First-principles data

orthorhombic Sn₃PbSSe₂Te (space group Pmmm, No. 47)
functional: DFT (PBEsol)
remark: doubtful: the cell and its end members may not have kept one structure
alloy formation enthalpy from the Pmmm parent compounds Pb₄SSe₂Te and Sn₄SSe₂Te: -4.173 meV/atom

hexagonal TaNb₅N₆ (space group P-62m, No. 189)
functional: MACE-MPA-0 (machine-learned potential)
cell volume per atom: 11 Å3/atom

SnMoS4 (space group P-6m2), Bi substituting for Sn, 1 in 4
functional: DFT (LDA)
substitution energy: 1.5 eV

WC-type tantalum monocarbide, (11-20) surface plane, 7.6-Å-thick slab
functional: r2SCAN+SOC
remark: doubtful: it includes the strain energy of another functional's geometry
γ_surf: 2.7 J/m^2
measured: TaC (phase not stated): mean surface energy 1.29 J/m² (1373 K)

tetragonal SiC₃ (space group P-4m2, No. 115)
functional: DFT (PBEsol)
remark: doubtful: the cell and its end members may not have kept one structure
ΔE_mix vs. Fd-3m C and Fd-3m Si: 424.0 meV/atom

TaAl (space group R-3m), (11-20) surface, 8.8 Å film
functional: DFT (r2SCAN)
vacuum work function: 3.8 eV

α-gallium(III) oxide, (0001) surface plane, 9.0-Å-thick slab
functional: DFT (LDA)
remark: doubtful: it includes the strain energy of another functional's geometry
γ_surf: 1.4 J/m^2

LaYO3 (space group P3m1), Cd substituting for Y, 1 in 6
functional: PBE+rVV10L
calculated widest DOS gap near the Fermi level EF: 3.693 eV
calculated HOMO-LUMO energy gap ΔEHL: 0.000 eV